ordered ZnSe0.25S0.75 (P-43m, No. 215), Pt-on-Zn substitution (PtZn), an ordered alloy by HSE06 → distance from the Pt atom to its nearest neighbour, S (charge +1) 2.35 Å, displacement of the Pt atom from the lattice site (charge +1) 0.04 Å, distance from the Pt atom to its nearest neighbour, S (charge 0) 2.34 Å, displacement of the Pt atom from the lattice site (charge 0) 0.31 Å, distance from the Pt atom to its nearest neighbour, S (charge -1) 2.28 Å, displacement of the Pt atom from the lattice site (charge -1) 0.72 Å